Calculated properties

hydroxylated α-Al2O3(0001), with 15.3 bridging OH per nm², C atom (in C5HF6O2, which has no bond to the surface; bonded to 3 F and C; one of 2 alike) of reacted hexafluoroacetylacetone (enol) (split into C5HF6O2 (with no bond to the surface) and H (on O)), coverage 0.73 per nm² by HSE06 ΔSCF on r²SCAN+rVV10 geometries (remark: not checked against measurements; other products may be lower) => core-level shift of C 1s with respect to the C bonded to 3 F and C in gaseous hexafluoroacetylacetone, averaged over 2 such atoms -2.42 eV
OH-terminated α-cristobalite SiO2(101) bearing 4.9 single Si–OH groups per square nanometer, C atom (in a molecule with no bond to the surface; bonded to H and 2 C; one of 5 alike) of intact adsorbed SiPh(OMe)3, surface concentration Γ = 0.61 nm⁻² by r²SCAN ΔSCF on r²SCAN+rVV10 geometries (remark: not checked against measurements) => core-level C 1s binding-energy shift (relative to C bonded to H and 2 C in gaseous SiPh(OMe)3, a mean over 5 such atoms) 0.82 eV, initial-state part of the C 1s shift (relative to C bonded to H and 2 C in gaseous SiPh(OMe)3, a mean over 5 such atoms) 1.25 eV, final-state (screening) part of the C 1s shift (relative to C bonded to H and 2 C in gaseous SiPh(OMe)3, a mean over 5 such atoms) -0.43 eV
hydroxylated monoclinic ZrO2(001), with 7.5 bridging OH per nm², C atom (in C6H16HfN2; bonded to 3 H and C; C-C 1.52 Å) of the adsorbed product of the step O-H* + O-Hf(NEtMe)3* → (O)2Hf(NEtMe)2* + HNEtMe (earlier: Hf(NEtMe)4 binds at O-H and loses NEtMe as HNEtMe), coverage 0.93 per nm² by HSE06 ΔSCF on r²SCAN+rVV10 geometries (remark: not checked against measurements; the product may have lower forms) => C 1s photoelectron peak shift on the binding-energy scale, taking C bonded to 3 H and one C in vapor-phase TEMAH as zero 0.06 eV
Mo(110), with half a layer of O in threefold hollows (2×1), C atom (in C5HF6O2; bonded to O and 2 C; one of 2 alike) of reacted hexafluoroacetylacetone (enol) (split into C5HF6O2 (on Mo) and H (on O)), coverage 0.89 per nm² by PBEsol ΔSCF on r²SCAN+rVV10 geometries (remark: not checked against measurements; other products may be lower) => core-level C 1s binding-energy shift (relative to C bonded to O and 2 C in gaseous Hhfac, a mean over 2 such atoms, after adding the adsorbate-free surface's work function) -4.27 eV
fluorinated (-111) face of monoclinic-phase HfO2 carrying 18.3 fluorine atoms per square nanometer, C atom (bonded to H and 2 C; one of 4 alike) of intact adsorbed benzotriazole, surface concentration Γ = 0.76 nm⁻² by HSE06 ΔSCF on r²SCAN+rVV10 geometries (remark: not checked against measurements; the surface is metastable, as it has a lower form; a bond of the surface opens) => core-level C 1s binding-energy shift (relative to C bonded to H and 2 C in gaseous benzotriazole, a mean over 4 such atoms) 1.10 eV
SiO2 on 4H-SiC(11-20), C atom (bonded to 1 H at 1.09 Å and 3 Si at 1.79 to 1.84 Å; bonded to the added H; 1.0 Å into the 4H-SiC from the interface) at N on C's site with added H (charge 0; 2.1 Å into the 4H-SiC from the interface) in a stack by r²SCAN ΔSCF on HSE06 geometries (remark: atoms' shifts narrowly missed their lab check; one small model of the interface) => C 1s core-level shift relative to the same atom in the defect-free structure -1.63 eV
H-terminated Ge(100)-(2×1) (one H per dimer atom), C atom (in C2H6In; bonded to 3 H and In; one of 2 alike) of reacted InMe3 (split into C2H6In (on Ge) and CH3 (on Ge)), surface concentration Γ = 0.78 nm⁻² by r²SCAN ΔSCF on r²SCAN+rVV10 geometries (remark: not checked against measurements; other products may be lower) => C 1s core-level shift (CLS) referenced to C with 3 H and one In as bonded neighbors in the free TMIn molecule -0.92 eV, initial-state component of the C 1s core-level shift (CLS) with respect to C bonded to 3 H and In in the free InMe3 molecule 0.63 eV, final-state (screening) part of the C 1s shift relative to C bonded to 3 H and In in gaseous InMe3 -1.55 eV
β-Si3N4 (0001) surface without adsorbates, C atom (bonded to H, 2 C and Ru; one of 7 alike) of intact adsorbed RuCp2, surface concentration Γ = 0.67 nm⁻² by HSE06 ΔSCF on r²SCAN+rVV10 geometries (remark: not checked against measurements; the surface is metastable, as it has a lower form; partly dissociated, with a bond stretched by over 18%) => core-level C 1s binding-energy shift (relative to C bonded to H, 2 C and Ru in gaseous RuCp2) 0.81 eV